DFT results

Within DFT-r2SCAN, monoclinic HfO2 (101) twin boundary, N on O site (solute on the O sublattice 0.2 Å from the boundary plane, charge state -1, coverage one atom per 0.82 nm²) (remark: not checked against measurements; no finite-size charge correction) is found to have a bulk-to-segregation-site energy difference for the solute, substitutional in bulk HfO2 as reference (negative = exothermic segregation) of 0.11 eV.